{"formula": "cuprite (Cu₂O)", "case": "Va_Cu[0] center, simulation box of 24 atoms", "xc": "PBEsol", "mean outward relaxation of the nearest neighbours around the defect [Å]": -0.189, "maximum host-atom displacement [Å]": 0.189}
{"formula": "Cd4SeTe3", "sg": "P3m1", "case": "neutral Cd vacancy (site 4 of 4), 32-atom cell", "xc": "PBEsol", "mean outward relaxation of the nearest neighbours around the defect [Å]": -0.275, "maximum host-atom displacement [Å]": 0.334}
{"formula": "W₃TaSe₈", "sg": "No. 25", "case": "Va_Se[0] center (site 3 of 4), simulation box of 24 atoms", "xc": "PBE+D3(BJ)", "mean outward relaxation of the nearest neighbours around the defect [Å]": -0.065, "maximum host-atom displacement [Å]": 0.092}
{"formula": "ordered Ta₀.₅Nb₀.₅Al₃", "sg": "No. 12", "case": "Ta_Al[0] center (next to 8 Al, 3 Nb and 1 Ta), simulation box of 24 atoms", "xc": "PBE", "mean outward relaxation of the nearest neighbours around the defect [Å]": -0.003, "maximum host-atom displacement [Å]": 0.049}
{"formula": "CuNiSb₂", "sg": "No. 164", "case": "Va_Sb[0] center, simulation box of 36 atoms", "xc": "r²SCAN", "mean outward relaxation of the nearest neighbours around the defect [Å]": 0.127, "maximum host-atom displacement [Å]": 0.180}
{"formula": "AlAs", "case": "Al_As[0] center, simulation box of 54 atoms", "xc": "PBEsol", "mean outward relaxation of the nearest neighbours around the defect [Å]": 0.090, "maximum host-atom displacement [Å]": 0.090}
{"formula": "CuPt", "sg": "P4/mmm", "case": "neutral Pt vacancy (next to 4 Cu and 8 Pt), 24-atom cell", "xc": "PBE", "mean outward relaxation of the nearest neighbours around the defect [Å]": -0.053, "maximum host-atom displacement [Å]": 0.106}
{"formula": "ordered SnS₁.₂₅Te₀.₂₅Se₀.₅", "sg": "No. 8", "case": "Va_S[0] center (site 4 of 4), simulation box of 24 atoms", "xc": "r²SCAN", "mean outward relaxation of the nearest neighbours around the defect [Å]": 0.072, "maximum host-atom displacement [Å]": 0.641}